Q: What does DFT-HSE06 give for interstitial O near the interface of amorphous Al2O3 on amorphous InGa3Zn2O8 (0.9 Å into the amorphous InGa3Zn2O8 from interface 2, bonded to 1 Al + 1 Ga + 1 O at charge +2, bonded to 1 Ga + 1 In + 1 Zn at charge -2) (remark: one site in one model; includes a wider rearrangement of the stack; the defect moves or rebonds away from this site; not converged with the cell's size; its depth differs with its charge; this method missed its lab check)?
A: The 0/-2 trap level above the valence band edge of amorphous InGa<sub>3</sub>Zn<sub>2</sub>O<sub>8</sub> is 1.58 eV, the E<sub>CBM</sub>(a-InGa<sub>3</sub>Zn<sub>2</sub>O<sub>8</sub>) − ε(0/-2) is 1.28 eV, the 0/-2 trap level above the valence band edge of amorphous Al<sub>2</sub>O<sub>3</sub> is 1.20 eV and the E<sub>CBM</sub>(a-Al<sub>2</sub>O<sub>3</sub>) − ε(0/-2) is 4.24 eV.

Task: estimate the DFT-r2SCAN result for an O vacancy with added N near the interface of amorphous HfO2 on amorphous InGa3Zn2O8 (5.8 Å into the amorphous HfO2 from interface 1) (remark: one site in one model; a metastable level in HSE06; includes a wider rearrangement of the stack; the same calculation in HSE06 missed its lab check).
Answer: +4/+3 trap level above the valence band edge of amorphous InGa<sub>3</sub>Zn<sub>2</sub>O<sub>8</sub> 1.56 eV, +3/+2 trap level above the valence band edge of amorphous InGa<sub>3</sub>Zn<sub>2</sub>O<sub>8</sub> 1.26 eV and +1/0 trap level above the valence band edge of amorphous InGa<sub>3</sub>Zn<sub>2</sub>O<sub>8</sub> 1.46 eV